formula; symmetry; case; functional; remark; Na 1s core-level binding energy shift relative to interstitial Na in charge state +1 [eV]
quartz (silicon dioxide); P3221; Na interstitial defect adjacent to Zr replacing Si, charge +1, atom: Na with 6 O at 2.19 to 2.56 Å and 2 Si at 2.82 to 2.84 Å, part of the defect; PBEsol ΔSCF on r2SCAN geometries; such values missed their lab check, which had only other elements; -0.17